Calculated properties

Zn$_{3}$S$_{2}$Te (I$\bar{4}$m2, tetragonal), -4.5% biaxial strain in the (001) plane, other dimensions held by Stillinger-Weber (force field) (remark: without LO-TO splitting) -> top zone-centre optical mode 493 1/cm
carobbiite (potassium fluoride), at 2.5 GPa by PBE (remark: doubtful) -> hole effective mass (harmonic mean over directions) 2.569 m₀